AsGaInP (space group Pmm2) by G0W0@r²SCAN (with r²SCAN's spin-orbit coupling added) → calculated least direct gap by G0W0 with spin-orbit coupling 1.12 eV, calculated excess of the least direct gap over the band gap by G0W0 with spin-orbit coupling 0.00 eV
ZnBe4Te5 (space group I-4m2) by G0W0@r²SCAN (with r²SCAN's spin-orbit coupling added) → calculated least direct gap by G0W0 with spin-orbit coupling 2.82 eV, calculated excess of the least direct gap over the band gap by G0W0 with spin-orbit coupling 0.00 eV
4H-AlN (space group P6_3mc) by G0W0@r²SCAN → calculated least direct gap by G0W0 with spin-orbit coupling 6.35 eV, calculated excess of the least direct gap over the band gap by G0W0 with spin-orbit coupling 0.24 eV
TlLa2NbMo2O12 (space group P4/nbm) by G0W0@r²SCAN (with r²SCAN's spin-orbit coupling added) → calculated least direct gap by G0W0 with spin-orbit coupling 5.06 eV, calculated excess of the least direct gap over the band gap by G0W0 with spin-orbit coupling 0.49 eV
wurtzite GaN (space group P63mc) by G0W0@r²SCAN (with r²SCAN's spin-orbit coupling added) → calculated least direct gap by G0W0 with spin-orbit coupling 3.50 eV, calculated excess of the least direct gap over the band gap by G0W0 with spin-orbit coupling 0.00 eV
Na2BiSbSe4 (space group P21/c) by G0W0@r²SCAN (with r²SCAN's spin-orbit coupling added) → calculated least direct gap by G0W0 with spin-orbit coupling 1.51 eV, calculated excess of the least direct gap over the band gap by G0W0 with spin-orbit coupling 0.10 eV
AlAs3HgSi5 (space group P1) by G0W0@r²SCAN (with r²SCAN's spin-orbit coupling added) → calculated least direct gap by G0W0 with spin-orbit coupling 1.93 eV, calculated excess of the least direct gap over the band gap by G0W0 with spin-orbit coupling 0.43 eV
Bi2O3 (space group Pccn) by G0W0@r²SCAN (with r²SCAN's spin-orbit coupling added) → calculated least direct gap by G0W0 with spin-orbit coupling 3.55 eV, calculated excess of the least direct gap over the band gap by G0W0 with spin-orbit coupling 0.00 eV
Al4Ga2O9 (space group P-3c1) by G0W0@r²SCAN (with r²SCAN's spin-orbit coupling added) → calculated least direct gap by G0W0 with spin-orbit coupling 7.87 eV, calculated excess of the least direct gap over the band gap by G0W0 with spin-orbit coupling 0.04 eV
CdNa4P2 (space group Pmn2_1) by G0W0@r²SCAN (with r²SCAN's spin-orbit coupling added) → calculated least direct gap by G0W0 with spin-orbit coupling 0.92 eV, calculated excess of the least direct gap over the band gap by G0W0 with spin-orbit coupling 0.00 eV
B6BaF2O24Si3Y6 (space group P3m1) by G0W0@r²SCAN (with r²SCAN's spin-orbit coupling added) → calculated least direct gap by G0W0 with spin-orbit coupling 8.18 eV, calculated excess of the least direct gap over the band gap by G0W0 with spin-orbit coupling 0.03 eV
B2S4Zn (space group I-4) by G0W0@r²SCAN (with r²SCAN's spin-orbit coupling added) → calculated least direct gap by G0W0 with spin-orbit coupling 4.12 eV, calculated excess of the least direct gap over the band gap by G0W0 with spin-orbit coupling 0.00 eV
GeHg2Te4 (space group I-42m) by G0W0@r²SCAN (with r²SCAN's spin-orbit coupling added) → calculated least direct gap by G0W0 with spin-orbit coupling 0.97 eV, calculated excess of the least direct gap over the band gap by G0W0 with spin-orbit coupling 0.00 eV
Ba2FO4RbTi (space group I4/mcm) by G0W0@r²SCAN (with r²SCAN's spin-orbit coupling added) → calculated least direct gap by G0W0 with spin-orbit coupling 6.17 eV, calculated excess of the least direct gap over the band gap by G0W0 with spin-orbit coupling 0.08 eV
LuI3 (space group R-3c) by G0W0@r²SCAN (with r²SCAN's spin-orbit coupling added) → calculated least direct gap by G0W0 with spin-orbit coupling 4.44 eV, calculated excess of the least direct gap over the band gap by G0W0 with spin-orbit coupling 0.20 eV
Mg2O4Pb (space group Imma) by G0W0@r²SCAN (with r²SCAN's spin-orbit coupling added) → calculated least direct gap by G0W0 with spin-orbit coupling 3.15 eV, calculated excess of the least direct gap over the band gap by G0W0 with spin-orbit coupling 0.00 eV
C3Y4 (space group I-43d) by G0W0@r²SCAN (with r²SCAN's spin-orbit coupling added) → calculated least direct gap by G0W0 with spin-orbit coupling 1.06 eV, calculated excess of the least direct gap over the band gap by G0W0 with spin-orbit coupling 0.00 eV
O5Si2Tl2 (space group Fm-3m) by G0W0@r²SCAN (with r²SCAN's spin-orbit coupling added) → calculated least direct gap by G0W0 with spin-orbit coupling 5.40 eV, calculated excess of the least direct gap over the band gap by G0W0 with spin-orbit coupling 0.00 eV
AlP (space group P42/mnm) by G0W0@r²SCAN → calculated least direct gap by G0W0 with spin-orbit coupling 2.96 eV, calculated excess of the least direct gap over the band gap by G0W0 with spin-orbit coupling 0.07 eV
BePt3S4 (space group P42/mmc) by G0W0@r²SCAN (with r²SCAN's spin-orbit coupling added) → calculated least direct gap by G0W0 with spin-orbit coupling 1.80 eV, calculated excess of the least direct gap over the band gap by G0W0 with spin-orbit coupling 0.00 eV
Hf3O8Sn (space group Immm) by G0W0@r²SCAN (with r²SCAN's spin-orbit coupling added) → calculated least direct gap by G0W0 with spin-orbit coupling 5.01 eV, calculated excess of the least direct gap over the band gap by G0W0 with spin-orbit coupling 0.00 eV
K2NbO6Sb (space group Fm-3m) by G0W0@r²SCAN (with r²SCAN's spin-orbit coupling added) → calculated least direct gap by G0W0 with spin-orbit coupling 4.61 eV, calculated excess of the least direct gap over the band gap by G0W0 with spin-orbit coupling 0.05 eV
GeO6Th2 (space group Ccce) by G0W0@r²SCAN (with r²SCAN's spin-orbit coupling added) → calculated least direct gap by G0W0 with spin-orbit coupling 6.73 eV, calculated excess of the least direct gap over the band gap by G0W0 with spin-orbit coupling 0.00 eV
BaGe2Te5 (space group I-42d) by G0W0@r²SCAN (with r²SCAN's spin-orbit coupling added) → calculated least direct gap by G0W0 with spin-orbit coupling 1.46 eV, calculated excess of the least direct gap over the band gap by G0W0 with spin-orbit coupling 0.04 eV
Cd4OS3 (space group Pmn2_1) by G0W0@r²SCAN (with r²SCAN's spin-orbit coupling added) → calculated least direct gap by G0W0 with spin-orbit coupling 1.95 eV, calculated excess of the least direct gap over the band gap by G0W0 with spin-orbit coupling 0.00 eV
AuInTi (space group F-43m) by G0W0@r²SCAN (with r²SCAN's spin-orbit coupling added) → calculated least direct gap by G0W0 with spin-orbit coupling 0.95 eV, calculated excess of the least direct gap over the band gap by G0W0 with spin-orbit coupling 0.57 eV
GaAlP2 (space group P3m1) by G0W0@r²SCAN (with r²SCAN's spin-orbit coupling added) → calculated least direct gap by G0W0 with spin-orbit coupling 2.67 eV, calculated excess of the least direct gap over the band gap by G0W0 with spin-orbit coupling 0.21 eV
Nb2O6Pb (space group P-3) by G0W0@r²SCAN (with r²SCAN's spin-orbit coupling added) → calculated least direct gap by G0W0 with spin-orbit coupling 4.18 eV, calculated excess of the least direct gap over the band gap by G0W0 with spin-orbit coupling 0.19 eV
chalcopyrite As2MgSi (space group I-42d) by G0W0@r²SCAN (with r²SCAN's spin-orbit coupling added) → calculated least direct gap by G0W0 with spin-orbit coupling 2.08 eV, calculated excess of the least direct gap over the band gap by G0W0 with spin-orbit coupling 0.00 eV
Ba2FHfO4Rb (space group I4/mcm) by G0W0@r²SCAN (with r²SCAN's spin-orbit coupling added) → calculated least direct gap by G0W0 with spin-orbit coupling 6.46 eV, calculated excess of the least direct gap over the band gap by G0W0 with spin-orbit coupling 0.17 eV
NbO8Se2Y (space group Cmce) by G0W0@r²SCAN (with r²SCAN's spin-orbit coupling added) → calculated least direct gap by G0W0 with spin-orbit coupling 4.10 eV, calculated excess of the least direct gap over the band gap by G0W0 with spin-orbit coupling 0.02 eV
InAl3Sb4 (space group P-43m) by G0W0@r²SCAN (with r²SCAN's spin-orbit coupling added) → calculated least direct gap by G0W0 with spin-orbit coupling 1.48 eV, calculated excess of the least direct gap over the band gap by G0W0 with spin-orbit coupling 0.02 eV